Simulation summary

ωB97M-V/SMD//B3LYP-D4 run on the second transition state in the aqueous cleavage of the Zn-O bond of Zn(OH)(H2O)2-OSn(OH)3 (a cluster model of an oxide of In, Ga, Zn or Sn, such as IGZO or ITO) by HCl, 3 further explicit waters, etchant at 1 mol/L, its parts already together, a path on which the metal first binds the new group; at this point: Zn-O breaks finished: Wiberg bond index of the Zn–O bond to the leaving group = 0.04